HSE06 run on cubic F8 Hg1 Sr3 (Pm-3m) finished: calculated band gap = 5.3 eV
LDA run on Pb2Ti3O8 (C2/m), +0.5% biaxial strain in the (010) plane finished: calculated band gap = 1.4 eV
WC run on tetragonal Au1 La1 Te1 (P4/nmm) finished: calculated band gap = 0.0 eV
r2SCAN0 run on In2AlPSb2 (Cm), at 2 GPa finished: calculated band gap = 2.0 eV
GW (G₀W₀@PBE) run on Rb2LiIrBr6 (P-3m1) finished: calculated band gap = 3.4 eV
DD-r2SCANH run on orthorhombic Ca1 Sb2 Sr2 (Cmc21) finished: calculated band gap = 2.0 eV
WC run on trigonal C1 Mo1 N4 Nb4 (P3m1) finished: calculated band gap = 0.0 eV
rVV10 run on rhombohedral Br2 Pb2 Se1 (R-3m) finished: calculated band gap = 1.3 eV
HSE06 run on tetragonal Ca1 Ge1 H1 Pt1 (P4/nmm) finished: calculated band gap = 0.0 eV
LDA run on orthorhombic Au2 Cu1 Mg3 (Cmmm) finished: calculated band gap = 0.0 eV
GW (G₀W₀@PBE) run on monoclinic Al1 N3 Sc2 (C2/m), at the lattice parameters of Sc2GaN3 finished: calculated band gap = 1.4 eV
HSE06 run on trigonal C3 Ge4 Pb1 (P3m1), at the lattice parameters of Ge4SnC3 finished: calculated band gap = 0.0 eV